First-principles data

Crystal	System	Theory	Remark	Result
non-bridging O bonded to one Al near the a-Al2O3/1L WSe2 interface	1.0 Å into the amorphous Al2O3 from interface 2	r²SCAN+rVV10	one site in one model; one charge is only metastable; a nearby site is lower; a lower state of another sort isn't counted; the defect moves or rebonds away from this site; the same calculation in HSE06 missed its lab check	Fermi level at the 0/-1 charge-state crossover, relative to the monolayer WSe2 VBM -0.63 eV
Se vacancy with added F near the interface of amorphous HfO2 on monolayer WSe2	1.6 Å into the monolayer WSe2 from interface 1	HSE06+D3(BJ)	one site in one model; includes a wider rearrangement of the stack; its depth differs with its charge; this method missed its lab check	Fermi level at the +1/-1 charge-state crossover, relative to the monolayer WSe2 VBM 0.27 eV; Fermi level at the -1/-2 charge-state crossover, relative to the monolayer WSe2 VBM 1.24 eV